Simulation summary

With WC, we obtain for monoclinic Y5LaAs5P (Cm) (remark: doubtful: it includes the strain energy of another functional's geometry) an excess enthalpy over a mechanical mixture of C2/m LaY5As6 and C2/m LaY5P6 of 1.568 meV atom⁻¹.